Q: What does DFT (PBEsol) give for the (001) surface of Ag4SnSe5 (I4/m) (10.9 Å film)?
A: The surface energy is 0.32 J/m².

Q: What does r²SCAN+SOC give for neutral Ga(Ti) (14-fold site) in tetragonal Ti6Ga2N (P4/mmm) (36-atom cell, from the pure elements)?
A: The formation energy is 2.50 eV.